First-principles data

the gas-phase reaction SnH2(NMe3) → SnH2 + NMe3 / PBE0-D3(BJ) (remark: not checked against measurements) / bond dissociation enthalpy (BDE) at 298 K 102.9 kJ mol⁻¹ / reaction entropy at 298 K and 1 bar 146 J/(mol K)
the gas-phase reaction Ge(guan)2 → Ge(guan) + guan, guan: N,N'-diisopropyl-2-dimethylamidoguanidinato / r2SCAN-D4//PBE0-D3(BJ) (remark: not checked against measurements) / bond dissociation enthalpy (BDE) at 298 K 262.8 kJ mol⁻¹
gas-phase reaction BiCl2(OEt) → BiCl2 + OEt / PBE0-D3(BJ) (remark: not checked against measurements) / bond dissociation enthalpy (BDE) at 298 K 238.8 kJ mol⁻¹ / reaction entropy at 298 K and 1 bar 185 J/(mol K)
gas-phase reaction MoCl5(NHMe) → MoCl5 + NHMe / CCSD(T)//PBE0-D3(BJ) (remark: not checked against measurements) / bond dissociation enthalpy (BDE) at 298 K 162.7 kJ mol⁻¹
gas-phase reaction Ge(OH) → Ge + OH / PBE0-D3(BJ) (remark: not checked against measurements) / bond dissociation enthalpy (BDE) at 298 K 399.1 kJ mol⁻¹ / reaction entropy at 298 K and 1 bar 99 J/(mol K)
gas-phase reaction Hf(NMe2)3(OiPr) → Hf(NMe2)2(OiPr) + NMe2 / CCSD(T)//PBE0-D3(BJ) (remark: not checked against measurements) / bond dissociation enthalpy (BDE) at 298 K 393.9 kJ mol⁻¹
gas-phase reaction HfCl3(StBu) → HfCl3 + StBu / r2SCAN-D4//PBE0-D3(BJ) (remark: not checked against measurements) / bond dissociation enthalpy (BDE) at 298 K 371.5 kJ mol⁻¹
gas-phase reaction SnF4(NCMe) → SnF4 + MeCN, NCMe: acetonitrile / ωB97M(2)//PBE0-D3(BJ) (remark: not checked against measurements) / bond dissociation enthalpy (BDE) at 298 K 70.7 kJ mol⁻¹
gas-phase reaction ZrCp(NH2)3 → ZrCp(NH2)2 + NH2 / r2SCAN-D4//PBE0-D3(BJ) (remark: not checked against measurements) / bond dissociation enthalpy (BDE) at 298 K 379.1 kJ mol⁻¹
the gas-phase reaction Zn(iBu)2 → Zn(iBu) + iBu / ωB97M-V//PBE0-D3(BJ) (remark: this method missed its lab check) / bond dissociation enthalpy (BDE) at 298 K 290.6 kJ mol⁻¹ / reaction Gibbs free energy at 298 K and 1 bar 231 kJ mol⁻¹ / reaction Gibbs free energy at 500 K and 1 bar 187 kJ mol⁻¹ / reaction Gibbs free energy at 700 K and 1 bar 143 kJ mol⁻¹
gas-phase reaction Hf(OH)3 → Hf(OH)2 + OH / ωB97M-V//PBE0-D3(BJ) (remark: not checked against measurements) / bond dissociation enthalpy (BDE) at 298 K 510.0 kJ mol⁻¹ / reaction Gibbs free energy at 298 K and 1 bar 473 kJ mol⁻¹ / reaction Gibbs free energy at 500 K and 1 bar 447 kJ mol⁻¹ / reaction Gibbs free energy at 700 K and 1 bar 422 kJ mol⁻¹
gas-phase reaction SiMe3(OEt) → SiMe3 + OEt / ωB97M-V//PBE0-D3(BJ) (remark: not checked against measurements) / bond dissociation enthalpy (BDE) at 298 K 492.9 kJ mol⁻¹ / reaction Gibbs free energy at 298 K and 1 bar 438 kJ mol⁻¹ / reaction Gibbs free energy at 500 K and 1 bar 398 kJ mol⁻¹ / reaction Gibbs free energy at 700 K and 1 bar 359 kJ mol⁻¹
the gas-phase reaction Os(CO)4 → Os(CO)3 + CO / PBE0-D3(BJ) (remark: this method missed its lab check) / bond dissociation enthalpy (BDE) at 298 K 206.5 kJ mol⁻¹ / reaction entropy at 298 K and 1 bar 163 J/(mol K)
gas-phase reaction InMe2Cl → InMeCl + Me / PBE0-D3(BJ) (remark: not checked against measurements) / bond dissociation enthalpy (BDE) at 298 K 252.3 kJ mol⁻¹ / reaction entropy at 298 K and 1 bar 155 J/(mol K)
gas-phase reaction VCl3(OH) → VCl3 + OH / ωB97M(2)//PBE0-D3(BJ) (remark: not checked against measurements) / bond dissociation enthalpy (BDE) at 298 K 370.0 kJ mol⁻¹
gas-phase reaction SnH2Cl2 → SnHCl2 + H / PBE0-D3(BJ) / bond dissociation enthalpy (BDE) at 298 K 287.2 kJ mol⁻¹ / reaction entropy at 298 K and 1 bar 123 J/(mol K)